Compound  Symmetry  Method  Remark  Electron effective mass [mₑ]
Al5PAs4  No. 8  PBEsol  doubtful  0.31